Computed values

RPBE ΔSCF on r²SCAN+rVV10 geometries run on Ir(111)-(2×2)-O (θ = 1/4, fcc sites), surface Ir atom (bonded to O and 9 Ir, and to N of the adsorbate; 1.1 Å below the adsorbate-free surface's top heavy atom) beside intact adsorbed aniline, coverage 0.98 per nm² (remark: its lab check passed, but had no case like this; a bond of the surface opens) finished: iridium 4f7/2 electron binding energy below the Fermi level after calibration against a single experimental peak = 60.91 eV, Ir 4f7/2 binding energy shift relative to the substrate peak = 0.11 eV